Compound & Case & Functional & Ru-C bond length in the transition state (breaking bond) [Å] & Transition-state imaginary-mode wavenumber with immobile slab atoms, sign dropped [cm^-1] & net Bader charge of the adsorbate at the transition state [e] & ZPE correction to the forward barrier [eV] \\
\hline
reaction Ru(CH2CHCHCH2)(PhEt)* → Ru(CH2CHCHCH2)* + PhEt* on Ru(10-15) precovered with 11.8 H per nm² & 1.69 nm² cell, PhEt: ethylbenzene & rev-vdW-DF2 & 2.40 & 108 & -0.34 & -0.02 \\